r²SCAN predicts that Mo2 Pd2 Ti1 V1 (space group Imma, No. 74) has an average distance d_avg from Ti to the 14 nearest atoms of 2.865 Å.
optPBE-vdW predicts that substitutional Ga on the Si site (Ga_{Si}) (site 3 of 3) in Ge1 Si4 Sn3 (space group Pmm2, No. 25) (substitution level 1/16) (remark: doubtful: it includes the strain energy of another functional's geometry) has a substitutional energy of -0.14 eV.
SevenNet-0 (machine-learned potential) gives Ag1 Pd1 Sc1 (space group Cmcm, No. 63) an arithmetic mean of the Voigt and Reuss shear moduli of 23.99 GPa, a Hill-averaged Young's modulus of 67.04 GPa, a Hill-averaged Poisson ratio of 0.397, an isotropic aggregate VP of 4.194 km/s, a polycrystalline shear wave velocity of 1.732 km/s and an elastic Debye temperature θD of 222.9 K.
r²SCAN predicts that Al1 Hf2 Ni5 Pt8 (space group P1, No. 1) (two solute atoms far from each other) has a density of electronic states g(E) within roughly 0.4 eV on either side of the Fermi level of 0.647 states/eV per atom, a spin polarization P close to the Fermi level of -39.25 % and a largest on-site spin moment of 1.019 μB.
HISS gives substitutional Ag on the Cu site (Ag_{Cu}) in Cu1 Pd2 (space group I4/mmm, No. 139) (substitution level 1/9) (remark: doubtful) a density of electronic states g(E) within roughly 0.4 eV on either side of the Fermi level of 0.398 states/eV per atom.
HSE gives a neutral Mg monovacancy (V_{Mg}) in Mg₂Ni₃Si Laves phase (24-atom supercell, elemental reference states) (remark: doubtful: it includes the strain energy of another functional's geometry) an E_f of 2.18 eV.
r2SCAN+rVV10 predicts that substitutional Cu on the Li site (Cu_{Li}) (site 1 of 3) in Li7 O6 Ta1 (space group R3, No. 146) (substitution level 1/28) has a calculated largest spacing between adjacent energy levels near the Fermi level of 2.373 eV and a calculated highest occupied to lowest unoccupied eigenvalue gap of 2.373 eV.
r²SCAN gives Br1 Cl2 Cs3(101̄0) (space group P3̄m1, No. 164) (12.8 Å thick layer) an electron affinity of 1.25 eV.
PET-OMat-S (machine-learned potential) gives Co1 Si1 (space group R3̄m, No. 166) an arithmetic mean of the Voigt and Reuss shear moduli of 37.05 GPa, a Hill-averaged Young's modulus of 104.7 GPa, a C11 of 214.2 GPa, a C12 of 193.8 GPa, a C44 of 81.03 GPa and a Hill-averaged Poisson ratio of 0.413.
GGA-PBEsol predicts that Ba substituting for K (site 2 of 3) in K3WO3F3 (space group R3) (1 in 12) has a substitutional energy of -0.14 eV.
HSE gives Sn substituting for Te in PtTe2 (space group P-3m1) (1 in 18) a density of electronic states g(E) within roughly 0.4 eV on either side of the Fermi level of 0.241 states/eV per atom.
TM predicts that Fe1 In7 Pt4 (space group Fd3̄m, No. 227) (two solute atoms far from each other) has a density of electronic states g(E) within roughly 0.4 eV on either side of the Fermi level of 0.473 states/eV per atom, a net spin magnetisation per cell of 6.08 μB and a largest on-site spin moment of 3.123 μB.
HISS+SOC gives the (100) surface of Si2GeSn (space group P2/m) (13.3 Å film, hydrogen-capped) an electron affinity of 3.74 eV.
DFT-LDA gives Fe2 Ir5 Ni2(1 0 0) (space group C2/m, No. 12) (10.5 Å thick layer) (remark: not the ground state) a magnetization M of 0.72 μB/atom.
MACE-MPA-0 (machine-learned potential) gives Al2 Ir1 Rh1(1 1 0) (space group Fm3̄m, No. 225) (8.4 Å thick layer) a surface energy γ of 1.90 J/m^2.
r²SCAN gives O6 Ta2 Zn1(1 0 0) (space group P4₂/mnm, No. 136) (9.5 Å thick layer) an electron affinity of 4.28 eV.